First-principles data

Formula & Space group & System & Functional & Theoretical E_gap [eV] \\
\hline
Te3MoO12 & Pmmm & on the lattice of W3MoO12 & HSEsol & 0.0 \\